DFT results

Calculations on bare W(110) with adsorbed AlMe2Cl (associative (non-dissociative) adsorption at 0.88 nm⁻²) with vdW-DF2 (remark: at best metastable, as a reacted form is lower in r2SCAN+rVV10) yield a shortest bond from adsorbate Cl to surface W of 2.62 angstrom.